Calculated properties

With HSE06 (partly with r²SCAN force constants) + T-matrix, we obtain for substitutional nitrogen on the oxygen site in alpha-Ga2O3 (R-3c, no. 167) (+5 charge state, N relaxes to an interstitial-like position next to the vacated site) (remark: not checked against measurements; the defect's scattering is probably a little low; a charged defect's resonance can depend on the cell's size) a lowest resonance frequency in phonon scattering from the phase shifts, including broad resonances of 2.7 THz. Calculations on aqueous In-As scission with HF as the etching species (In(OH)2(H2O)-AsH2 cluster for InAs) (no extra explicit waters, [etchant] = 1 mol/L, route where the incoming group first coordinates the metal) with LC-ωPBE-D3(BJ)/SMD//B3LYP-D4 (remark: this method missed its lab check; in ωB97M-V/SMD it lies below a neighboring minimum, so is no barrier from that side; includes the metal's uptake of water; the metal may hold too few waters) yield a free energy of the third transition state (In-As bond breaking) with respect to the isolated reactants at 25 °C of 13.3 kJ mol⁻¹. Calculations on a C atom (in a molecule with no bond to the surface; bonded to 2 H, N and C; one of 4 alike) of intact adsorbed Hf(NEtMe)4 on trimethylsilylated α-cristobalite SiO2(101) (2.4 OSiMe3/nm², 2.4 OH/nm²) (adsorbed at an areal density of 0.61/nm²) with r²SCAN ΔSCF on r²SCAN+rVV10 geometries (remark: its lab check passed, but had no case like this; one of several forms of this termination) yield a C 1s BE (vs. E_vac of the adsorbate-free surface, one-point calibration to experiment) of 290.17 eV. Calculations on Al(CH3)3 on RuAl(100), Al termination, precovered with 3.1 (Cp) per nm² (periodic surface cell of 1.61 square nanometres) with optB88-vdW//rev-vdW-DF2 (remark: the same calculation in rev-vdW-DF2 missed its lab check on clean surfaces; the clean surface's cell may differ in width; it binds differently on the clean surface) yield an adsorption energy difference from the bare surface (positive if weaker) of 0.66 eV. Calculations on substitutional lanthanum on the aluminum site neighboring a native oxygen interstitial in sapphire (Al2O3) (charge +2, spin 1, about C1 symmetry, nucleus: O with 3 Al at 1.85 to 1.95 Å and 1 La at 2.54 Å, 6.03 Å from the atom with the most spin) with HSE06 yield a ¹⁷O principal hyperfine coupling constant (smallest in magnitude) of -2.46 MHz, an oxygen-17 hyperfine interaction tensor eigenvalue with the middle absolute value of -3.27 MHz, a largest-magnitude principal value of the ¹⁷O hyperfine tensor of -17.3 MHz and an A_iso^core(¹⁷O) of 4.23 MHz. With PBEsol (partly with r²SCAN force constants) + T-matrix and Boltzmann transport, we obtain for Fe on In's site in ZnInGaO4 (R3m) (ordered model, charge +1, 4 unpaired electrons, no free-carrier scattering, 1e20 defects/cm³, averaged over directions) (remark: the same calculation in r2SCAN missed its lab check on dopants that give free carriers; the defect's scattering is probably a little low; leaves out scattering by the defect's spin or reorientation; the change in the bonds probably reaches beyond the atoms calculated; the real, disordered material conducts heat much less well) a LTC at 300 K with the defect modelled solely by changes in interatomic force constants of 17.4 W/m·K. Calculations on atomic N on the Si-terminated C49-TiSi2(021) surface (axes a < c < b, 1.2 N atoms/nm², most stable site) with RPBE on rescaled rev-vdW-DF2 geometries (remark: the same calculation in rev-vdW-DF2 missed its lab check on pure metals; the real surface would probably be partly covered by its own adatoms) yield a binding energy of N to the surface with respect to gaseous NH3 minus 3/2 H2 (negative when exothermic) of -0.01 eV. With r²SCAN, we obtain for an H atom (neighbours Zn at 1.58 Å (which has 2 O), Ga at 1.83 Å (4 O); nearest O at 2.31 and 2.37 Å) at an O vacancy with one H 2.6 Å away (charge -1; as H on metal; the missing O was bonded to 1 Ga and 3 Zn; the metals nearest to the vacant site are Ga at 1.5 Å, Zn at 1.7 Å, Zn at 1.8 Å, Zn at 3.0 Å and Ga at 3.3 Å) in amorphous In-Ga-Zn oxide (In:Ga:Zn = 1:3:2) (remark: such values missed their lab check, which had only other elements; a learned potential made the glass; metals trap two of the electrons, and in HSE06 such forms are almost never as stable as charge +1) a nuclear quadrupole coupling constant C_Q of ²H of 0.078 MHz and a η (EFG) of 0.18. Calculations on the reaction MoI4* + Si* → MoI3* + SiI* on Si-terminated Mo3Si(110) precovered with 17.7 Si per nm² (1.35 nm² cell) with RPBE//rev-vdW-DF2 (remark: the surface itself rearranges; the search may have missed a lower arrangement of the layer; the path may rise further; only an estimate, as no saddle converged) yield an activation energy relative to the separately adsorbed reactants of 0.73 eV and a transition-state energy relative to the separately adsorbed products of 2.25 eV. Calculations on substitutional carbon on the oxygen site neighboring substitutional yttrium on the zirconium site in ZrHfO4 (Pc, no. 7) (C1-symmetry defect of charge +1 at a 3-fold coordinated oxygen site, polar orthorhombic structure with alternating (001) layers of hafnium and zirconium) with r²SCAN yield an average distance between the defect C atom and 2 neighboring O atoms of 1.494 Å and a total magnetic moment (spin contribution) of 0 μ_B. With HSE06, we obtain for substitutional fluorine on the oxygen site neighboring substitutional fluorine on the oxygen site in alpha-quartz GeO2 (charge -1, spin 1/2, about C1 symmetry, nucleus: O with 2 Ge at 1.72 to 1.81 Å, 3.96 Å from the atom with the most spin) (remark: this charge is never the stable one) a Fermi contact hyperfine coupling a_iso of ¹⁷O of -98.2 MHz, a ¹⁷O dipolar hyperfine coupling T (A∥ = a_iso + 2T) of -8.56 MHz, a CQ(¹⁷O) of -7.64 MHz, a quadrupole asymmetry parameter of 0.45, a local spin population from Voronoi analysis of 0.061 electrons and a s-orbital spin population in the atom's PAW sphere of 0.011 electrons. With r²SCAN on r²SCAN+rVV10 geometries, we obtain for a surface Zn atom (bonded to 4 O; 1.4 Å below the adsorbate-free surface's top heavy atom) beside intact adsorbed ZnEt2 on hydroxyl-covered wurtzite-type ZnO(0001) bearing 5.6 bridge-bonded OH groups per square nanometer (adsorbed at an areal density of 0.92/nm²) (remark: the slab has an unscreened polarization field; at best metastable, as a reacted form is lower; a bond of the surface opens) an initial-state Bader charge of Zn (no core hole) of 1.28 e and a net Bader charge of the core-ionized zinc atom, core-hole charge included of 1.85 e. Calculations on F-decorated O vacancy near the interface of amorphous HfO2 on amorphous Al2O3 (in the amorphous HfO2, 1.9 Å away from interface 1) with r²SCAN (remark: one site in one model; the defect moves or rebonds away from this site; a lower structure may be missing; a nearby site is lower; a lower state of another sort isn't counted; not checked against measurements) yield an Eb (positive if bound) vs. interstitial F 5.2 Å into amorphous HfO2, EF at the valence band maximum of amorphous HfO2 of 0.16 eV and a F binding energy relative to interstitial F 5.2 Å into a-HfO2, positive if bound, EF at midgap of a-HfO2 of 0.16 eV. With PBEsol on r²SCAN geometries, we obtain for indium diffusion via vacancies in hexagonal ZrB2 (P6/mmm, no. 191) (substitutional on the Zr site, paired with V_Zr) (remark: not checked against measurements; may not be converged with the cell's size) a solute–vacancy binding energy (positive = attractive) of 0.14 eV. Calculations on substitutional gold on the zirconium site in monoclinic ZrO2 (total spin moment of 1 μB in the -4 charge state and 0 μB in the -5 charge state) with DD-r²SCAN (remark: it has rearranged away from the named sites; one charge is never the lowest (negative U); an unsure charge correction; the host also self-traps holes; such barriers missed their lab check, and real ones can be far lower) yield a Marcus activation energy for hole capture by the defect in charge state -5 of 1.81 eV. With ωB97M-V//ωB97X-D3(BJ), we obtain for the gas-phase abstraction Ru(C2H5)Cp(CO)2 + O → Ru(CH3CH)Cp(CO)2 + OH (remark: this method missed its lab check on transition metals' reaction enthalpies) a H(products) − H(reactants) at 298 K of -25.7 kJ mol⁻¹, a free enthalpy of reaction ΔrG at 100 °C and 1 bar of -39.2 kJ mol⁻¹, a free enthalpy of reaction ΔrG at 200 °C and 1 bar of -42.9 kJ mol⁻¹, a free enthalpy of reaction ΔrG at 300 °C and 1 bar of -46.6 kJ mol⁻¹ and a free enthalpy of reaction ΔrG at 400 °C and 1 bar of -50.3 kJ mol⁻¹.